bare TiN(100), C atom (in C3H8N; bonded to 3 H and C) of the adsorbed product of the step Hf(NEtMe)4 → Hf(NEtMe)3* + NEtMe*, coverage 0.86 per nm² by PBEsol ΔSCF on r2SCAN+rVV10 geometries (remark: its lab check passed, but had no case like this; the product may have lower forms; the hole is probably overscreened in this small cell) -> C 1s core-level binding energy (CLBE, Fermi-level reference, aligned to one measured peak) 285.69 eV
clean Si(100)-p(2×2) surface with asymmetric dimers, C atom (in C3H9Si; bonded to 3 H and Si; one of 3 alike) of reacted SiMe3F (split into C3H9Si (on Si) and F (on Si)), at a coverage of 0.85/nm² by PBEsol ΔSCF on r2SCAN+rVV10 geometries (remark: its lab check passed, but had no case like this; other products may be lower) -> carbon 1s ionisation energy referred to the adsorbate-free surface's vacuum level after calibration against a single measured line 289.06 eV
dried amorphous SiO2, with strained, exposed Si and 1.4 free OH per nm², C atom (in C5H5Mg; bonded to H, 2 C and Mg; one of 5 alike) of reacted MgCp2 (split into C5H5Mg (on O) and C5H5 (on Si)), coverage 0.69 per nm² by PBEsol ΔSCF on r2SCAN+rVV10 geometries (remark: its lab check passed, but had no case like this; one small patch, and a learned potential made the glass; the surface is metastable, as it has a lower form; other products may be lower) -> carbon 1s ionisation energy referred to the adsorbate-free surface's vacuum level after calibration against a single measured line 290.33 eV
bare RuAl(110), C atom (in C2H6Si; bonded to 3 H and Si; one of 2 alike) of reacted SiHMe3 (split into C2H6Si (on Ru), H (on Ru) and CH3 (on Ru)), coverage 1.00 per nm² by RPBE ΔSCF on r2SCAN+rVV10 geometries (remark: its lab check passed, but had no case like this; other products may be lower) -> C 1s core-level binding energy (CLBE, Fermi-level reference, aligned to one measured peak) 283.57 eV
hydroxylated (0001) slab of wurtzite ZnO (bridging OH: 5.6 nm⁻²), C atom (in C2H5S; bonded to 2 H, C and S) of reacted EtSH (split into C2H5S (on Zn) and H (on O)), at a coverage of 0.92/nm² by r2SCAN ΔSCF on r2SCAN+rVV10 geometries (remark: its lab check passed, but had no case like this; the slab has an unscreened polarization field; the slab's own field lowers the top's lines by roughly 0.2 eV against the substrate's; other products may be lower) -> carbon 1s ionisation energy referred to the adsorbate-free surface's vacuum level after calibration against a single measured line 288.88 eV
Ru(0001) with one fcc-bound H atom per top-layer Ru atom, C atom (in C4HF6; bonded to 3 F and C) of reacted hexafluorobutadiene (turned into C4HF6 (with H from the slab, on Ru)), at a coverage of 0.99/nm² by PBEsol ΔSCF on r2SCAN+rVV10 geometries (remark: its lab check passed, but had no case like this; other products may be lower) -> C 1s core-level binding energy (CLBE, Fermi-level reference, aligned to one measured peak) 291.05 eV
clean Co(0001), C atom (in C10H9Ru; bonded to H, 2 C and Ru; one of 9 alike) of reacted RuCp2 (split into C10H9Ru (on Co) and H (on Co)), at a coverage of 1.19/nm² by RPBE ΔSCF on r2SCAN+rVV10 geometries (remark: its lab check passed, but had no case like this; other products may be lower; the hole is probably overscreened in this small cell; a charge-transfer final state, so the main line may lie higher) -> C 1s core-level binding energy (CLBE, Fermi-level reference, aligned to one measured peak) 285.01 eV
Mo(110) with half a monolayer of O adsorbed at three-fold hollows in a (2×1) pattern, C atom (in C2F3O2; bonded to 3 F and C) of reacted CF3COOH (split into C2F3O2 (on Mo) and H (on Mo)), at a coverage of 0.89/nm² by r2SCAN ΔSCF on r2SCAN+rVV10 geometries (remark: its lab check passed, but had no case like this; other products may be lower) -> C 1s core-level binding energy (CLBE, Fermi-level reference, aligned to one measured peak) 291.97 eV